Compound, Symmetry, System, Functional, Remark, Result
MnNi2SnN, P4/mmm, -, r²SCAN+rVV10, -, magnetic moment 0.5 Bohr magnetons per atom
Hf2V3Co, R-3m, +2% uniaxial strain along [11-20], optPBE-vdW, -, mean density of states in a window of roughly ±0.2 eV centred on EF 0.857 states/eV per atom; strain energy per atom 2.654 meV atom⁻¹; stress along the uniaxial loading direction (positive for tension) 2.837 GPa
alpha-Bi2O3, P21/c, +0.8% biaxial strain in the (001) plane, CHGNet 0.3.0+D3(BJ) (machine-learned potential), doubtful: it relaxed to a cell whose proportions differ from the given one's by over 8%, strain energy per atom 0.544 meV atom⁻¹; mean biaxial stress (tension positive) 0.678 GPa
TaRuRhNi, Pmmm, -, r²SCAN, -, E_form -0.4 eV/atom